When CaI$_{2}$(0001) [P$\bar{3}$m1]/MgTe(10$\bar{1}$0) [P6$_{3}$mc] is calculated with r²SCAN+rVV10 with HSE06 band edges, the valence-band offset (CaI$_{2}$ minus MgTe) is -1.32 eV and the conduction-band offset (CaI$_{2}$ minus MgTe) is -0.158 eV.

We ran r²SCAN+rVV10 with HSE06 band edges on RbCl(100) [Fm$\bar{3}$m]/BaS(100) [Fm$\bar{3}$m], fit 2 and found that its valence-band offset (RbCl minus BaS) is -1.91 eV and its conduction-band offset (RbCl minus BaS) is 1.32 eV.

We ran r²SCAN+rVV10 with HSE06 band edges on ZrO$_{2}$(210) [Pca2$_{1}$]/BiO$_{2}$(100) [C2/c] and found that its valence-band offset (ZrO$_{2}$ minus BiO$_{2}$) is -0.182 eV and its conduction-band offset (ZrO$_{2}$ minus BiO$_{2}$) is 3.01 eV.

We ran r²SCAN+rVV10 with HSE06 band edges on MgAl$_{2}$O$_{4}$(100) [Fd$\bar{3}$m]/Sr$_{3}$Sn$_{2}$O$_{7}$(100) [Cmcm] and found that its valence-band offset (MgAl$_{2}$O$_{4}$ minus Sr$_{3}$Sn$_{2}$O$_{7}$) is -0.828 eV and its conduction-band offset (MgAl$_{2}$O$_{4}$ minus Sr$_{3}$Sn$_{2}$O$_{7}$) is 2.31 eV.

Experimentally, the interface of InP with CdS has a valence band offset of 0.77 eV (InP's edge is the higher, (110) face, crystalline CdS on InP(110), photoemission) and a conduction band offset of 0.3 eV (CdS's edge is the higher, (110) face, crystalline CdS on InP(110), photoemission). When InP(110) [F$\bar{4}$3m]/CdS(110) [F$\bar{4}$3m] is calculated with r²SCAN+rVV10 with HSE06 band edges, the valence-band offset (InP minus CdS) is 0.884 eV and the conduction-band offset (InP minus CdS) is 0.156 eV.

When MoO$_{3}$(100) [Pnma]/BaSb$_{2}$O$_{6}$(10$\bar{1}$2) [P$\bar{3}$1m] is calculated with r²SCAN+rVV10 with HSE06 band edges, the valence-band offset (MoO$_{3}$ minus BaSb$_{2}$O$_{6}$) is -1.13 eV and the conduction-band offset (MoO$_{3}$ minus BaSb$_{2}$O$_{6}$) is -2.79 eV.

When AlN(11$\bar{2}$0) [P6$_{3}$mc]/Ca$_{3}$BN$_{3}$(110) [P4/mmm] is calculated with r²SCAN+rVV10 with HSE06 band edges, the valence-band offset (AlN minus Ca$_{3}$BN$_{3}$) is -1.19 eV and the conduction-band offset (AlN minus Ca$_{3}$BN$_{3}$) is 3.16 eV.

When Mg$_{2}$Si(111) [Fm$\bar{3}$m]/MnPS$_{3}$(001) [C2/m] is calculated with r²SCAN+rVV10 with HSE06 band edges, the valence-band offset (Mg$_{2}$Si minus MnPS$_{3}$) is 1.80 eV and the conduction-band offset (Mg$_{2}$Si minus MnPS$_{3}$) is -0.650 eV.

We ran r²SCAN+rVV10 with HSE06 band edges on R-3c TeO3(01-12) on 4H SiC(11-20) and found that its valence-band offset (TeO$_{3}$ minus SiC) is -1.86 eV and its conduction-band offset (TeO$_{3}$ minus SiC) is -1.86 eV.

We ran r²SCAN+rVV10 with HSE06 band edges on CaTe(100) [Fm$\bar{3}$m]/CdTe(110) [F$\bar{4}$3m] and found that its valence-band offset (CaTe minus CdTe) is -0.0451 eV and its conduction-band offset (CaTe minus CdTe) is 0.688 eV.

When CaTiO$_{3}$(010) [Pnma]/Sr$_{2}$TiO$_{4}$(001) [I4/mmm] is calculated with r²SCAN+rVV10 with HSE06 band edges, the valence-band offset (CaTiO$_{3}$ minus Sr$_{2}$TiO$_{4}$) is 0.0480 eV and the conduction-band offset (CaTiO$_{3}$ minus Sr$_{2}$TiO$_{4}$) is 0.440 eV.

When BaMoO$_{4}$(101) [I4$_{1}$/a]/GeO$_{2}$(100) [P4$_{2}$/mnm] is calculated with r²SCAN+rVV10 with HSE06 band edges, the valence-band offset (BaMoO$_{4}$ minus GeO$_{2}$) is 2.91 eV and the conduction-band offset (BaMoO$_{4}$ minus GeO$_{2}$) is 4.69 eV.